Computed values

Task: estimate the PBEsol ΔSCF on HSE06 geometries result for a C atom (bonded to 1 H at 1.08 Å and 3 Si at 1.86 to 1.87 Å; bonded to the added H; 3.9 Å into the 4H-SiC from the interface at the Si face (0001) of 4H-SiC) at a Si vacancy with added 3 H (charge 0; spin moment 1 μB; 3.1 Å into the 4H-SiC from the interface at the Si face (0001) of 4H-SiC) in a stack of SiO2 on polar 4H-SiC surfaces (remark: atoms' shifts narrowly missed their lab check; one small model of the interface).
Answer: initial-state contribution to the C 1s core-level shift relative to the same atom without the defect -0.26 eV and core-hole screening contribution to the C 1s shift with respect to the same atom in the absence of the defect 0.24 eV

Q: What does rev-vdW-DF2//r2SCAN+rVV10 give for the reaction Ga* + 3 F* + C2H6(g) → Ga vacancy + GaF2(C2H5)(g) + HF(g) at a top Ga atom (originally bonded to 5 F) on amorphous GaF3 (cell area 1.39 nm²) (remark: r2SCAN+rVV10 missed its lab check on which materials etch; one site of one small amorphous model)?
A: The energy of the overall reaction per atom removed is 2.95 eV.

Task: estimate the PBEsol on HSE06 geometries result for a gallium-on-aluminum substitution adjacent to a vacancy on the aluminum sublattice in wurtzite aluminum nitride [P6_3mc] (charge -1, spin 1, about C1 symmetry, nucleus: Al with 4 N at 1.86 to 1.89 Å, 1.89 Å from the atom with the most spin).
Answer: ²⁷Al nuclear quadrupole coupling constant (NQCC) 3.61 MHz and Voronoi spin population of the atom 0.005 electrons

Task: estimate the DLPNO-CCSD(T)/CBS//B3LYP-D4 plus ωB97M-V/SMD solvation result for the oxidation of the Si-Si bond in the silicon cluster model SiHF2-SiH3 by aqueous H2O2/HCl (multi-step oxidation pathway, 3 extra explicit waters, 1 mol L⁻¹ pre-associated etchant) (remark: this method missed its lab check).
Answer: relative Gibbs energy of the pre-reactive complex (25 °C, separated reactants as zero) 22.7 kJ/mol, free energy of the adduct intermediate relative to the isolated reactants at 25 °C 55.5 kJ/mol, Gibbs energy of the second transition state relative to the separated reactants (2 Si-O bonds form, Si-Si breaks, O-O breaks and H transfer, 25 °C) 78.0 kJ/mol and ΔG_PC relative to isolated reactants (T = 25 °C) -549.0 kJ/mol

Task: estimate the DFT (r2SCAN) result for boron on a lattice site adjacent to antimony on a lattice site in germanium-I (C3v-symmetric defect of charge 0, computed at the measured unit-cell dimensions).
Answer: average distance between the defect B and its 3 neighbouring Ge atoms in a supercell of 64 lattice sites sampled at a single k-point 2.141 angstrom and net μ_spin 0 μB

Q: What does r2SCAN+rVV10 give for a 3-atom Pd cluster on bare TaC(100) (lowest form found, unreacted with the surface) (remark: this method missed its lab check; this method wrongly makes the bulk metal magnetic)?
A: The energy per atom relative to the bulk metal is 0.43 eV.

Task: estimate the r2SCAN on r2SCAN+rVV10 geometries result for the reaction Ga-O + HBr → Ga-Br + H-O of one molecule with one Ga-O bond in a-Ga2O3 (averaged over 3 representative bonds) (remark: the same calculation in r2SCAN+rVV10 missed its lab check on reaction energies; a learned potential made the glass; the search is unsure in glasses with a metal; many such bonds gave no path; at some sites the attacked bond doesn't fully break; at some sites it includes a lasting rearrangement of the glass).
Answer: reaction energy ΔE referenced to the isolated molecule and the bare glass, negative if favorable 1.85 eV

Q: What does transition-state theory with Eckart tunneling on ωB97M-V//ωB97X-D3(BJ) give for the gas-phase abstraction Rh(EtCp)(cod) + H → Rh(cyclo[CH2CH2CHCHCH2CHCHCH])(EtCp) + H2 (cod: 1,5-cyclooctadiene) (remark: not checked against measurements)?
A: The base-10 logarithm of the limiting high-pressure rate constant k_∞ in cm³ molecule⁻¹ s⁻¹ at 100 °C is -13.0, the base-10 logarithm of the limiting high-pressure rate constant k_∞ in cm³ molecule⁻¹ s⁻¹ at 200 °C is -12.5, the base-10 logarithm of the limiting high-pressure rate constant k_∞ in cm³ molecule⁻¹ s⁻¹ at 300 °C is -12.2 and the base-10 logarithm of the limiting high-pressure rate constant k_∞ in cm³ molecule⁻¹ s⁻¹ at 400 °C is -12.0.

Task: estimate the rev-vdW-DF2 result for scission of surface-bound Co(PF3)4 into surface-bound Co(PF3)3 and PF3 on Co(0001).
Answer: TS Co···P distance (bond cleavage) 2.83 angstrom, magnitude of the imaginary frequency at the transition state in the rigid-slab approximation 108 cm^-1, net Bader charge of the adsorbate at the transition state -0.98 e and ZPE correction to the forward barrier -0.06 eV

Task: estimate the DFT (PBEsol) result for the band of the antisymmetric C-H stretch of CH3 bonded to C (2 modes per cell) at the reacting site after the step O-H* + SiMe3(OEt) → O-SiMe2(OEt)* + CH4 on a-SiO2 (4.1 OH/nm²) (simulation cell of 1.5 nm²) (remark: one small patch, and a learned potential made the glass; the product may have lower forms).
Answer: bond length averaged over the stretching bonds 1.103 angstrom

Task: estimate the PBEsol + Landauer transport result for Mn substituting for Al at the Σ7 (321)[-111] symmetric tilt grain boundary in CsCl-type NiAl (1.09 solute atoms per nm²) (remark: the same calculation in r2SCAN missed its lab check on pure metals' clean boundaries; what a magnetic solute adds depends strongly on the functional; may not be converged).
Answer: solute-induced increase in specific grain boundary resistance 0.043 fΩ m², Sharvin-corrected specific resistance 0.752 fΩ m², ⟨R⟩, average electron reflection probability 44.1 % and areal Landauer conductance 0.5861 ×10¹⁵ S/m²

Q: What does DFT (PBEsol) give for Hf0.5Zr0.5O2 with the monoclinic P21/c structure, Er acceptors on 6.25% of the cation sublattice, O-site vacancies (1.56%) providing charge compensation (ε_xx = ε_yy = 0% referred to the polar phase's (111) plane, this phase's own lowest-energy orientation, one SQS realization, Hf15Zr15Er2O63) (remark: not checked against measurements; the monoclinic phase is strongly distorted)?
A: The ΔE relative to the polar Pca2_1 film is 34.9 meV per formula unit.

Q: What does r2SCAN-D4//ωB97X-D3(BJ) give for the gas-phase reaction CoCp2 + C6H5OH → Co(OC6H5)Cp + CpH (second reactant: a molecular model of a phenolic hydroxyl; surface modeled: an oxidised carbon mask, or a resist) (remark: not checked against measurements; the saddle lies below the separated products; part of the path wasn't followed, so the barrier may be higher)?
A: The 298 K activation enthalpy for the doublet channel measured from the separated-reactant asymptote is 72.5 kJ/mol.

Task: estimate the DFT (r2SCAN) result for an O atom (bonded to 3 In and 1 Zn; 3.56 Å from the defect) at an O vacancy with one H 2.0 Å away (charge -1; as H on metal; the missing O was bonded to 3 In and 1 Zn; the metals nearest to the vacant site are Zn at 1.5 Å, In at 2.0 Å, In at 2.3 Å, In at 2.8 Å and In at 3.0 Å) in In-Zn-O in the amorphous phase (In:Zn at. ratio 1:1) (remark: such values missed their lab check; a learned potential made the glass; it may ionize in a larger cell; metals trap two of the electrons, and in HSE06 such forms are almost never as stable as charge +1; the sign means little, as η is near 1).
Answer: ¹⁷O NMR quadrupolar coupling parameter C_Q -1.46 MHz and quadrupolar asymmetry 0.97

Task: estimate the hybrid DFT (HSE06) result for a zirconium-on-hafnium substitution adjacent to a zirconium-on-hafnium substitution in polar orthorhombic hafnia [Pca2_1] (charge -1, spin 1/2, about C1 symmetry, nucleus: O with 2 Hf at 2.11 to 2.12 Å and 2 Zr at 2.20 to 2.26 Å, 2.2 Å from the atom with the most spin) (remark: the electron may be partly the host's own).
Answer: a_iso(¹⁷O) -5.81 MHz, anisotropic part b of the ¹⁷O hyperfine interaction (A∥ = a_iso + 2b) -6.11 MHz, ¹⁷O C_Q 1.25 MHz, η_EFG 0.60, Voronoi spin population of the atom 0.077 electrons and local s-channel spin population (PAW-sphere projection) 0.001 electrons

Q: What does rev-vdW-DF2 give for (CH3)2NNH2* → CH3N(CH2)NH2* + H* on Mo(110) precovered with 10.7 F/nm² (A = 1.12 nm²) (remark: this method missed its lab check on clean surfaces' barriers; the layer has a lower arrangement that the search missed; the barrier may be too high, as the path starts above the reactants' lowest state; the layer rearranges into a higher form than its reference, and a lower one may exist; any barrier to entering the layer is left out)?
A: The apparent activation energy relative to the gas-phase reactant is -1.26 eV.